{"compound": "wurtzite cadmium selenide", "system": "boron substituting for selenium (B_{Se})", "method": "DD-RSH-CAM", "remark": "a further charge may be stable", "q_max (stable charge states) [e]": 3, "lowest value of q among the stable charge states [e]": -1}
{"compound": "ferroelectric LiTaO3", "space_group": "R3c", "system": "Ga on Ta's site", "method": "HSE", "remark": "a further charge may be stable", "q_max (stable charge states) [e]": 3, "lowest value of q among the stable charge states [e]": -2}
{"compound": "zinc-blende gallium antimonide", "space_group": "F-43m, No. 216", "system": "molybdenum at an interstitial site (Mo_{i})", "method": "DD-RSH-CAM", "remark": "a lower state may be missing; a charge may not be stable; this method missed its lab check", "q_max (stable charge states) [e]": 2}
{"compound": "monoclinic HfO2", "space_group": "P21/c", "system": "N on O's site, on the 4e site with 3 Hf + 1 O neighbours at a mean 2.19 Å", "method": "HSE", "remark": "a further charge may be stable; a charge may not be stable; the carriers may be the host's own; not checked against measurements", "q_max (stable charge states) [e]": 5}